At the HSE06 level, tetragonal calcium selenate (I4$_{1}$/a) shows a theoretical least direct gap of 5.39 eV.

According to r2SCAN+rVV10, monoclinic Ag1 Al1 Cd1 S3 (Cm) has a magnetic moment of 0.00 μB/atom.

At the r2SCAN+rVV10 level, orthorhombic N4 Sc3 Ta1 (Cmmm) shows a shear modulus of 191 GPa and a Young's modulus of 457 GPa.

According to r²SCAN, tetragonal sodium perrhenate(112) surface (I4$_{1}$/a) has an adsorption energy of whole H2 in r2SCAN of -0.09 eV.